Computed values

According to r2SCAN, Pd6AgZn2 (space group Fmmm) has an ε′(633 nm) of -7.2 and an optical dielectric constant (imaginary part, 633 nm) of 17.
At the r2SCAN level, La<sub>3</sub>Ir<sub>2</sub>PtZn<sub>3</sub> (space group P-62m, no. 189) shows an ε′(633 nm) of -2.5 and an optical dielectric constant (imaginary part, 633 nm) of 21.
According to r2SCAN, YIrAl4Si2 (space group P4/mmm) has an ε′(633 nm) of -0.51 and an optical dielectric constant (imaginary part, 633 nm) of 25.
According to r2SCAN, Hf5O2N5 (space group C2/m) has an ε′(633 nm) of 5.4 and an optical dielectric constant (imaginary part, 633 nm) of 3.5.
According to r²SCAN+rVV10, CuInTe<sub>2</sub> (copper indium telluride) (space group Pmn2<sub>1</sub>, no. 31) has an ε′(633 nm) of 6.5 and an optical dielectric constant (imaginary part, 633 nm) of 8.3.
At the r2SCAN level, Ni<sub>5</sub>Zn<sub>2</sub>As (space group I4/mmm, no. 139) shows an ε′(633 nm) of -10 and an optical dielectric constant (imaginary part, 633 nm) of 18.
According to r2SCAN, CaPd<sub>4</sub>In<sub>2</sub>Ga (space group R-3m, no. 166) has an ε′(633 nm) of -7.3 and an optical dielectric constant (imaginary part, 633 nm) of 7.9.
At the r2SCAN level, IrCu<sub>8</sub> (space group I4/mmm, no. 139) shows an ε′(633 nm) of -11 and an optical dielectric constant (imaginary part, 633 nm) of 20.
At the r2SCAN level, Ag<sub>2</sub>SF (space group Imma, no. 74) shows an ε′(633 nm) of -2.3 and an optical dielectric constant (imaginary part, 633 nm) of 4.5.
At the r2SCAN level, Ba<sub>2</sub>IrPt<sub>3</sub>Sn<sub>4</sub> (space group P-4m2, no. 115) shows an ε′(633 nm) of -7.9 and an optical dielectric constant (imaginary part, 633 nm) of 13.
At the r2SCAN level, Y<sub>3</sub>RuAl<sub>3</sub>Sn<sub>2</sub> (space group P-62m, no. 189) shows an ε′(633 nm) of 9.6 and an optical dielectric constant (imaginary part, 633 nm) of 18.
According to r2SCAN, Sc5RuGa2 (space group Pbam) has an ε′(633 nm) of -1.5 and an optical dielectric constant (imaginary part, 633 nm) of 19.
According to r2SCAN, Y2PtCu3Ge4 (space group P-4m2) has an ε′(633 nm) of -3.5 and an optical dielectric constant (imaginary part, 633 nm) of 16.
According to r2SCAN, Ba<sub>2</sub>Au<sub>4</sub>In<sub>3</sub>Ga (space group P-4m2, no. 115) has an ε′(633 nm) of -14 and an optical dielectric constant (imaginary part, 633 nm) of 17.
At the r2SCAN level, Ca<sub>2</sub>AuGa (space group Amm2, no. 38) shows an ε′(633 nm) of -6.3 and an optical dielectric constant (imaginary part, 633 nm) of 9.5.
At the r2SCAN level, La<sub>2</sub>RhPt<sub>3</sub>Sb<sub>4</sub> (space group P-4m2, no. 115) shows an ε′(633 nm) of 1.6 and an optical dielectric constant (imaginary part, 633 nm) of 17.
According to r2SCAN, La2Cu2Al (space group P4/mbm) has an ε′(633 nm) of -1.8 and an optical dielectric constant (imaginary part, 633 nm) of 16.
According to r2SCAN, YScAuZn (space group F-43m, no. 216) has an ε′(633 nm) of -2.0 and an optical dielectric constant (imaginary part, 633 nm) of 9.6.
According to r2SCAN, SrIn<sub>6</sub> (space group P4/nbm, no. 125) has an ε′(633 nm) of -9.2 and an optical dielectric constant (imaginary part, 633 nm) of 33.
According to r2SCAN, Ca<sub>2</sub>In (space group P6<sub>3</sub>/mmc, no. 194) has an ε′(633 nm) of -7.7 and an optical dielectric constant (imaginary part, 633 nm) of 15.
According to r2SCAN, V<sub>6</sub>Zn<sub>2</sub>C (space group P-62m, no. 189) has an ε′(633 nm) of 1.2 and an optical dielectric constant (imaginary part, 633 nm) of 28.
At the r2SCAN level, ScGa<sub>5</sub> (space group Cmmm, no. 65) shows an ε′(633 nm) of -26 and an optical dielectric constant (imaginary part, 633 nm) of 40.
At the r2SCAN level, YbCN3H3 (space group P63/m) shows an ε′(633 nm) of 2.5 and an optical dielectric constant (imaginary part, 633 nm) of 3.6.
At the r2SCAN level, Sc<sub>2</sub>Mg<sub>2</sub>InGa (space group P-6m2, no. 187) shows an ε′(633 nm) of -3.0 and an optical dielectric constant (imaginary part, 633 nm) of 15.
According to r2SCAN, Mn<sub>4</sub>CoRu<sub>3</sub> (space group P4/mmm, no. 123) has an ε′(633 nm) of 3.6 and an optical dielectric constant (imaginary part, 633 nm) of 25.
According to r2SCAN, Ba<sub>3</sub>Pd<sub>2</sub>Ag<sub>2</sub>Zn<sub>4</sub> (space group P-3m1, no. 164) has an ε′(633 nm) of -6.6 and an optical dielectric constant (imaginary part, 633 nm) of 14.
According to r2SCAN, Ca<sub>2</sub>PtSn (space group P2<sub>1</sub>/m, no. 11) has an ε′(633 nm) of -2.2 and an optical dielectric constant (imaginary part, 633 nm) of 9.6.
At the r2SCAN level, Pd<sub>6</sub>GaSb<sub>2</sub> (space group P-62m, no. 189) shows an ε′(633 nm) of -1.2 and an optical dielectric constant (imaginary part, 633 nm) of 28.
At the r2SCAN level, Pd<sub>4</sub>CuSn (space group C2/m, no. 12) shows an ε′(633 nm) of -7.8 and an optical dielectric constant (imaginary part, 633 nm) of 15.
According to r2SCAN, ThCoSiC (space group P4/nmm, no. 129) has an ε′(633 nm) of 4.5 and an optical dielectric constant (imaginary part, 633 nm) of 13.
At the r2SCAN level, Rh<sub>2</sub>HfSi (space group Cmcm, no. 63) shows an ε′(633 nm) of 6.8 and an optical dielectric constant (imaginary part, 633 nm) of 22.
At the r2SCAN level, CuZn<sub>3</sub> (space group Cmcm, no. 63) shows an ε′(633 nm) of 4.8 and an optical dielectric constant (imaginary part, 633 nm) of 15.